compound & case & method & Bader charge on O for defect charge state q = 0 [e] \\
\hline
cubic zinc(II) sulfide & O_S & r²SCAN & -1.26 \\